non-crystalline In-Zn oxide of metal composition In:Zn = 2:1, O atom (neighbours In at 2.08 Å (which has 5 O), In at 2.08 Å (5 O), In at 2.18 Å (6 O)), quenched sample no. 4, free of defects, convolved with a 1 eV broadening function, energies calibrated on the observed peak of ZnO by r²SCAN with a full core hole (remark: not checked against measurements; a learned potential made the glass) → peak cross-section of the O K-edge absorption (1st of 2 peaks) 0.89 Mb, peak cross-section of the O K-edge absorption (2nd of 2 peaks) 0.82 Mb
amorphous multicomponent oxide with In, Ga and Zn cations in a mole ratio of 3:2:1, O atom (neighbours Ga at 2.08 Å (which has 4 O), In at 2.09 Å (5 O), In at 2.14 Å (5 O), In at 2.50 Å (6 O); 2.47 Å from the defect) at an O vacancy (charge +2; the missing O was bonded to 1 In, 1 Ga and 1 Zn; nearest metals Ga at 2.2 Å, In at 2.5 Å, Zn at 2.6 Å, In at 3.1 Å and Ga at 3.5 Å), broadening of 1 eV, energy axis shifted so the ZnO peak matches experiment by r²SCAN with a full core hole (remark: not checked against measurements; a learned potential made the glass) → peak cross-section of the O K-edge absorption (1st of 4 peaks) 1.32 Mb, peak cross-section of the O K-edge absorption (2nd of 4 peaks) 0.58 Mb, peak cross-section of the O K-edge absorption (3rd of 4 peaks) 0.84 Mb, peak cross-section of the O K-edge absorption (4th of 4 peaks) 0.39 Mb
non-crystalline Ga-Zn oxide of metal composition Ga:Zn = 1:2, O atom (neighbours Zn at 1.88 Å (which has 4 O), Zn at 1.89 Å (4 O), Zn at 1.90 Å (5 O)), quenched sample no. 1, free of defects, convolved with a 1 eV broadening function, energies calibrated on the observed peak of ZnO by LAK with a full core hole on r²SCAN geometries (remark: not checked against measurements; a learned potential made the glass) → peak cross-section of the O K-edge absorption (1st of 3 peaks) 1.01 Mb, peak cross-section of the O K-edge absorption (2nd of 3 peaks) 0.44 Mb, peak cross-section of the O K-edge absorption (3rd of 3 peaks) 0.41 Mb
non-crystalline In-Zn oxide of metal composition In:Zn = 1:2, O atom (neighbours Zn at 2.03 Å (which has 5 O), In at 2.09 Å (3 O), In at 2.11 Å (5 O), Zn at 2.14 Å (4 O); 2.93 Å from the defect) at an O vacancy (charge 0; the missing O was bonded to 3 In and 1 Zn; nearest metals In at 1.2 Å, Zn at 2.1 Å, In at 2.3 Å, In at 3.1 Å and In at 3.2 Å), broadening of 1 eV, energy axis shifted so the ZnO peak matches experiment by r²SCAN with half a core hole (remark: not checked against measurements; a learned potential made the glass; the structure isn't a minimum in HSE06) → peak cross-section of the O K-edge absorption (1st of 2 peaks) 1.25 Mb, peak cross-section of the O K-edge absorption (2nd of 2 peaks) 0.53 Mb
amorphous multicomponent oxide with In, Ga and Zn cations in a mole ratio of 1:1:2, O atom (neighbours Zn at 1.89 Å (which has 4 O), Zn at 1.91 Å (4 O), In at 2.03 Å (6 O)), quenched sample no. 5, free of defects, convolved with a 1 eV broadening function, energies calibrated on the observed peak of ZnO by LAK with a full core hole on r²SCAN geometries (remark: not checked against measurements; a learned potential made the glass) → peak cross-section of the O K-edge absorption (1st of 4 peaks) 1.02 Mb, peak cross-section of the O K-edge absorption (2nd of 4 peaks) 0.68 Mb, peak cross-section of the O K-edge absorption (3rd of 4 peaks) 0.48 Mb, peak cross-section of the O K-edge absorption (4th of 4 peaks) 0.45 Mb
amorphous multicomponent oxide with In, Ga and Zn cations in a mole ratio of 2:1:2, O atom (of a hydroxyl; neighbours Zn at 1.96 Å (which has 4 O), Zn at 1.96 Å (4 O), Zn at 2.19 Å (5 O); H at 0.978 Å; 0.98 Å from the defect) at interstitial H (charge +1; as a hydroxyl; nearest metals Zn at 2.4 Å, Zn at 2.5 Å, Zn at 2.5 Å, In at 2.6 Å and In at 3.0 Å), broadening of 1 eV, energy axis shifted so the ZnO peak matches experiment by r²SCAN with a full core hole (remark: not checked against measurements; a learned potential made the glass; includes a lasting rearrangement of the glass) → peak cross-section of the O K-edge absorption (1st of 3 peaks) 1.38 Mb, peak cross-section of the O K-edge absorption (2nd of 3 peaks) 1.39 Mb, peak cross-section of the O K-edge absorption (3rd of 3 peaks) 0.48 Mb
amorphous multicomponent oxide with In, Ga and Zn cations in a mole ratio of 1:4:1, O atom (neighbours Ga at 1.91 Å (which has 5 O), Ga at 1.97 Å (6 O), Ga at 2.02 Å (5 O), Zn at 2.17 Å (5 O)), quenched sample no. 7, free of defects, convolved with a 1 eV broadening function, energies calibrated on the observed peak of ZnO by r²SCAN with a full core hole (remark: not checked against measurements; a learned potential made the glass) → peak cross-section of the O K-edge absorption (1st of 2 peaks) 0.87 Mb, peak cross-section of the O K-edge absorption (2nd of 2 peaks) 1.30 Mb
non-crystalline In-Zn oxide of metal composition In:Zn = 5:1, O atom (neighbours In at 2.10 Å (which has 5 O), In at 2.17 Å (6 O), In at 2.24 Å (6 O), In at 2.26 Å (6 O)), quenched sample no. 4, free of defects, convolved with a 1 eV broadening function, energies calibrated on the observed peak of ZnO by r²SCAN with a full core hole (remark: not checked against measurements; a learned potential made the glass) → peak cross-section of the O K-edge absorption (1st of 4 peaks) 1.13 Mb, peak cross-section of the O K-edge absorption (2nd of 4 peaks) 0.58 Mb, peak cross-section of the O K-edge absorption (3rd of 4 peaks) 0.94 Mb, peak cross-section of the O K-edge absorption (4th of 4 peaks) 0.49 Mb
amorphous multicomponent oxide with In, Ga and Zn cations in a mole ratio of 1:2:1, mean spectrum of 64 random O atoms, no defects, spectrum broadened by 1 eV and calibrated in energy to the experimental ZnO peak by r²SCAN with half a core hole (remark: not checked against measurements; a learned potential made the glass) → peak cross-section of the O K-edge absorption (the only peak) 0.98 Mb
amorphous multicomponent oxide with In, Ga and Zn cations in a mole ratio of 2:1:1, O atom (neighbours Zn at 1.89 Å (which has 4 O), Zn at 1.89 Å (4 O), In at 2.06 Å (5 O)), quenched sample no. 7, free of defects, convolved with a 1 eV broadening function, energies calibrated on the observed peak of ZnO by r²SCAN with a full core hole (remark: not checked against measurements; a learned potential made the glass) → peak cross-section of the O K-edge absorption (1st of 2 peaks) 0.92 Mb, peak cross-section of the O K-edge absorption (2nd of 2 peaks) 0.75 Mb
amorphous multicomponent oxide with In, Ga and Zn cations in a mole ratio of 4:1:1, O atom (neighbours Zn at 1.93 Å (which has 4 O), In at 2.11 Å (6 O), In at 2.15 Å (5 O), In at 2.53 Å (4 O); 3.1 Å from the defect) at an O vacancy (charge 0; the missing O was bonded to 4 In; nearest metals In at 1.8 Å, In at 2.1 Å, In at 2.2 Å, In at 2.8 Å and In at 3.5 Å), broadening of 1 eV, energy axis shifted so the ZnO peak matches experiment by r²SCAN with half a core hole (remark: not checked against measurements; a learned potential made the glass; includes a lasting rearrangement of the glass) → peak cross-section of the O K-edge absorption (1st of 4 peaks) 1.01 Mb, peak cross-section of the O K-edge absorption (2nd of 4 peaks) 0.86 Mb, peak cross-section of the O K-edge absorption (3rd of 4 peaks) 0.78 Mb, peak cross-section of the O K-edge absorption (4th of 4 peaks) 0.43 Mb
amorphous In-Zn oxide (In:Zn = 1:5), O atom (neighbours Zn at 1.89 Å (which has 4 O), Zn at 1.91 Å (4 O), Zn at 1.93 Å (4 O)), defect-free, quenched sample 1, 1 eV broadening, energy scale calibrated to ZnO's measured peak by r²SCAN with half a core hole (remark: not checked against measurements; a learned potential made the glass) → peak cross-section of the O K-edge absorption (1st of 2 peaks) 1.07 Mb, peak cross-section of the O K-edge absorption (2nd of 2 peaks) 0.69 Mb
non-crystalline In-Zn oxide of metal composition In:Zn = 1:3, O atom (neighbours Zn at 1.97 Å (which has 4 O), Zn at 2.00 Å (4 O), Zn at 2.03 Å (4 O), Zn at 2.15 Å (4 O); 2.53 Å from the defect) at an O vacancy (charge +2; the missing O was bonded to 4 Zn; nearest metals Zn at 2.2 Å, Zn at 2.4 Å, Zn at 2.5 Å, Zn at 2.8 Å and Zn at 3.5 Å), broadening of 1 eV, energy axis shifted so the ZnO peak matches experiment by r²SCAN with a full core hole (remark: not checked against measurements; a learned potential made the glass) → peak cross-section of the O K-edge absorption (1st of 2 peaks) 1.12 Mb, peak cross-section of the O K-edge absorption (2nd of 2 peaks) 0.46 Mb
amorphous In-Ga-Zn oxide (In:Ga:Zn = 5:1:3), O atom (neighbours Ga at 1.97 Å (which has 5 O), Zn at 2.04 Å (4 O), In at 2.09 Å (5 O), In at 2.33 Å (7 O)), defect-free, quenched sample 5, 1 eV broadening, energy scale calibrated to ZnO's measured peak by r²SCAN with a full core hole (remark: not checked against measurements; a learned potential made the glass) → peak cross-section of the O K-edge absorption (1st of 2 peaks) 0.97 Mb, peak cross-section of the O K-edge absorption (2nd of 2 peaks) 0.77 Mb
low-density a-InGaZnO₄ (ρ = 5.53 g/cm³), O atom (neighbours Ga at 1.81 Å (which has 4 O), Zn at 2.11 Å (4 O), In at 2.24 Å (4 O), In at 2.49 Å (5 O); 2.14 Å from the defect) at an O vacancy (charge +2; the missing O was bonded to 2 In and 1 Ga; nearest metals In at 2.2 Å, Ga at 2.3 Å, In at 2.4 Å, In at 3.3 Å and Ga at 3.6 Å), broadening of 1 eV, energy axis shifted so the ZnO peak matches experiment by LAK with a full core hole on r²SCAN geometries (remark: not checked against measurements; a learned potential made the glass) → peak cross-section of the O K-edge absorption (1st of 5 peaks) 1.09 Mb, peak cross-section of the O K-edge absorption (2nd of 5 peaks) 1.04 Mb, peak cross-section of the O K-edge absorption (3rd of 5 peaks) 0.67 Mb, peak cross-section of the O K-edge absorption (4th of 5 peaks) 0.40 Mb, peak cross-section of the O K-edge absorption (5th of 5 peaks) 0.41 Mb
non-crystalline In-Ga oxide of metal composition In:Ga = 1:2, O atom (neighbours Ga at 1.77 Å (which has 4 O), In at 2.13 Å (4 O), In at 2.14 Å (6 O); 2.95 Å from the defect) at an O vacancy (charge 0; the missing O was bonded to 3 Ga; nearest metals Ga at 1.5 Å, In at 2.2 Å, Ga at 2.8 Å, Ga at 2.9 Å and Ga at 3.4 Å), broadening of 1 eV, energy axis shifted so the ZnO peak matches experiment by r²SCAN with a full core hole (remark: not checked against measurements; a learned potential made the glass) → peak cross-section of the O K-edge absorption (1st of 2 peaks) 0.97 Mb, peak cross-section of the O K-edge absorption (2nd of 2 peaks) 0.88 Mb
non-crystalline Ga-Zn oxide of metal composition Ga:Zn = 5:1, O atom (neighbours Ga at 1.83 Å (which has 4 O), Ga at 1.93 Å (5 O), Ga at 1.94 Å (5 O)), quenched sample no. 8, free of defects, convolved with a 1 eV broadening function, energies calibrated on the observed peak of ZnO by LAK with a full core hole on r²SCAN geometries (remark: not checked against measurements; a learned potential made the glass) → peak cross-section of the O K-edge absorption (1st of 2 peaks) 1.11 Mb, peak cross-section of the O K-edge absorption (2nd of 2 peaks) 0.80 Mb